alpha-cristobalite SiO2 (101) surface, single silanol coverage 4.9 /nm², reaction O-GaMe2* + H2O → O-GaMe(OH)* + CH4 (co-reactant's ligand exchange; following O-H* + GaMe3 → O-GaMe2* + CH4; the grafted Ga is bonded to one O and one OH of the surface), lateral cell area of 1.63 nm² / r2SCAN+rVV10 / transition-state interatomic distance of the Ga–O bond made in the reaction 1.92 angstrom / transition-state interatomic distance of the H–O bond made in the reaction 1.37 angstrom / transition-state interatomic distance of the H–C bond made in the reaction 1.33 angstrom / R(O-H) in the transition-state geometry, shorter of the two bonds broken 1.07 angstrom / transition-state interatomic distance of the O–H bond broken in the reaction, larger of two values 1.33 angstrom / TS bond length of the Ga–C bond that is cleaved 2.16 angstrom